Computed values

Sr2Rh12Si7 [P-6] | r²SCAN | number of 4d electrons per rhodium atom in filled states: 8.4 | band center ε_4d − EF of occupied Rh states: -2.84 eV | number of 3p electrons per silicon atom in filled states: 2.7 | band center ε_3p − EF of occupied Si states: -4.04 eV
Fr3BAsP [Cc, no. 9] | r2SCAN+rVV10 | number of 2p electrons per boron atom in filled states: 2.5 | number of 4s electrons per arsenic atom in filled states: 1.6 | occupied As 4s band centre relative to the VBM: -9.42 eV | number of 4p electrons per arsenic atom in filled states: 4.2 | occupied As 4p band centre relative to the VBM: -1.28 eV | number of 3p electrons per phosphorus atom in filled states: 4.1
Ni2Ge [P4/nmm, no. 129] | r²SCAN | number of 3d electrons per nickel atom in filled states: 8.9 | band center ε_3d − EF of occupied Ni states: -2.28 eV | number of 4s electrons per germanium atom in filled states: 1.5 | band center ε_4s − EF of occupied Ge states: -9.91 eV | number of 4p electrons per germanium atom in filled states: 3.1 | band center ε_4p − EF of occupied Ge states: -4.60 eV
HfTiRu [Imma, no. 74] | r²SCAN | number of 5d electrons per hafnium atom in filled states: 3.0 | band center ε_5d − EF of occupied Hf states: -1.79 eV | number of 3d electrons per titanium atom in filled states: 2.9 | band center ε_3d − EF of occupied Ti states: -1.71 eV | number of 4d electrons per ruthenium atom in filled states: 7.3 | band center ε_4d − EF of occupied Ru states: -2.64 eV